At the MS1 level, a Rh$_\text{Cu}$ center in cuprite (Cu$_{2}$O) (1 out of 16) (remark: doubtful: it includes the strain energy of another functional's geometry) shows a ΔE$_{sub}$ of 1.1 eV.
At the GGA-PBEsol level, a (10-10) slab of hexagonal Ti-Co-Ga compound Ti$_{2}$CoGa$_{3}$ (#194) (t$_{film}$ = 13.0 Å) shows a surface energy of 1.6 J/m^2.
At the HSEsol level, the (100) surface of BaNb2O6 (Pbam) (12.1 Å film) shows an E$_{vac}$ − E$_{VBM}$ of 6.9 eV.
According to HSE12s, rhombohedral barium gadolinium oxide BaGdO$_{3}$ (#167) has a magnetization M of 1.2 Bohr magnetons per atom.
According to r²SCAN+D3(BJ)-ATM, a (100) slab of tetragonal barium indium telluride BaIn$_{2}$Te$_{4}$ (#97) (t$_{film}$ = 8.5 Å) has an E$_{vac}$ − E$_{VBM}$ of 5.8 eV.
According to r²SCAN+SOC, monoclinic Ba-Au-Sn compound Ba$_{3}$Au$_{8}$Sn$_{3}$ (#12) has a density of electronic states g(E) within roughly 0.4 eV on either side of the Fermi level of 0.400 states/eV per atom.
According to HSE, a (100) slab of monoclinic Ta-Mo compound TaMo$_{3}$ (#12) (t$_{film}$ = 7.9 Å) (remark: doubtful: it includes the strain energy of another functional's geometry) has a surface energy of 3.7 J/m^2.
According to HISS, tetragonal Ba-Rh-Pd-Ga compound Ba$_{2}$RhPdGa (#129) has a density of electronic states g(E) within roughly 0.4 eV on either side of the Fermi level of 0.338 states/eV per atom.
According to r²SCAN, MnNb2Ge (Ama2) (remark: doubtful: a missing or small moment may come from starting with too little spin, or none) has a heat of formation of -0.1 eV/atom.
At the HSE03 level, the (100) surface of NiSn4 (P4/nbm) (12.5 Å film) shows a workfunction of 4.2 eV.
According to GGA-PBEsol, a Sn$_\text{Au}^{×}$ center (11-fold site) in monoclinic Ca-Au-Sn compound Ca$_{2}$Au$_{3}$Sn$_{2}$ (#12) (42 atoms per supercell, pure elements as reference) (remark: doubtful) has a formation energy of 0.9 eV.
According to GGA-PBEsol, hexagonal Sc-Zr-Ag compound Sc$_{6}$Zr$_{2}$Ag (#189) (remark: without LO-TO splitting) has a highest optical phonon frequency at Γ of 216 cm⁻¹.
At the PET-MAD-S 1.6 (machine-learned potential) level, a (11-20) slab of rhombohedral francium potassium iodide FrKI$_{2}$ (#166) (t$_{film}$ = 13.0 Å) shows a surface energy of 0.2 J/m^2.
According to HSE, monoclinic lanthanum nickel copper germanide La$_{2}$NiCuGe$_{4}$ (#5) has a density of electronic states g(E) within roughly 0.4 eV on either side of the Fermi level of 0.260 states/eV per atom.
At the PET-MAD-S 1.6 (machine-learned potential) level, orthorhombic ruthenium aluminum phosphide Ru$_{2}$AlP (#63) (remark: without LO-TO splitting) shows a highest optical phonon frequency at Γ of 491 cm⁻¹.
At the HSE level, Mg substituting for Bi in GeBi2Se4 (R-3m) (1 in 8) shows a computed largest spacing between adjacent energy levels near the Fermi level of 0.986 eV and a computed E$_{gap}$ (HOMO-LUMO) of 0.000 eV.
At the SOGGA level, cubic Ba$_{2}$MgSeO$_{6}$ (#225) shows a birefringence n$_{∥}$ − n$_{⊥}$ relative to the optic axis of 0.000.
According to HSE, monoclinic lanthanum tin oxide La$_{5}$Sn$_{2}$O$_{12}$ (#12) has a density of electronic states g(E) within roughly 0.4 eV on either side of the Fermi level of 0.742 states/eV per atom.
According to r²SCAN+rVV10, Sc₂SeSTe (#8) has a heat of formation of -1.8 eV/atom.
At the r²SCAN level, a neutral Ni-on-Pt antisite in YPt2Ni3 (P6/mmm) (36-atom cell) (remark: doubtful) shows a total magnetization of the cell of 11.55 Bohr magnetons.
According to r²SCAN, a H$_\text{i}^{×}$ center in triclinic ordered PbS$_{0.625}$Se$_{0.375}$ (#2) (32 atoms per supercell, pure elements as reference) (remark: doubtful) has a formation energy of 1.2 eV.
At the r²SCAN+D4+SOC level, a two-dimensional (2D) nanosheet of trigonal AlAsSiS (#156) (2 layers thick) (remark: doubtful) shows an electron affinity (EA) of 4.6 eV.
According to r²SCAN, HfIn7Bi8 (Imm2) (middle pair) has a density of electronic states g(E) within roughly 0.4 eV on either side of the Fermi level of 0.386 states/eV per atom.
According to PET-OMat-S (machine-learned potential), tetragonal Ba$_{2}$HfS$_{2}$Se$_{2}$ (#139) has a G$_{Hill}$ of 27.02 GPa, a Hill-averaged Young's modulus of 69.13 GPa, an elastic constant C$_{11}$ of 112.4 GPa, an elastic constant C$_{12}$ of 28.48 GPa, an elastic constant C$_{13}$ of 25.11 GPa and an elastic constant C$_{33}$ of 90.50 GPa.